Simulation summary

- 1 ML pseudomorphic Ru/Pt(111): DFT (PBEsol) (remark: the added element's arrangement is assumed) Ru d-band center relative to E_F, topmost layer -1.43 eV